HP-Bi2O3, (10-10) in-plane biaxial strain of -1.6% by DFT-LDA -> strain energy per atom 3.198 meV/atom, average in-plane normal stress (+ tensile, − compressive) -2.198 GPa
monoclinic Pb4Se2STe [#8] by DFT (r2SCAN) (remark: without LO-TO splitting) -> highest-frequency Γ mode without LO–TO splitting 170 1/cm
cubic MnIrCoGe [#216], pressurized to 6 GPa by r2SCAN-L -> electronic density of states near the Fermi level (within about 0.2 eV) 0.257 states/eV per atom, average band velocity magnitude at EF 6.014 10⁵ m/s, degree of spin polarisation around EF 96.58 %, largest atomic spin magnetic moment 3.386 μB
NaAg3ZrSe4 [P-43m], -2% biaxial strain in the (111) plane by r2SCAN+D3(BJ)-ATM -> average high-frequency dielectric constant 5.292, direction-averaged n(0) 2.300
α-PbBiVO5, -1.5% strain along the [001] axis, no transverse cell relaxation by DFT (PBEsol) (remark: without LO-TO splitting) -> highest-frequency Γ mode without LO–TO splitting 854 1/cm
monoclinic In4AlGaN6 [#6], +1% uniaxial deformation along [100] by hybrid DFT (HSE06) -> calculated E_gap 1.21 eV
trigonal Pt2ZnGa2 [#164] by DFT (PBEsol) (remark: without LO-TO splitting) -> highest-frequency Γ mode without LO–TO splitting 223 1/cm
YNi3Cu2 [P6/mmm], +1.5% biaxial strain in the (0001) plane, other dimensions held by MACE-MPA-0 (machine-learned potential) (remark: without LO-TO splitting) -> highest-frequency Γ mode without LO–TO splitting 269 1/cm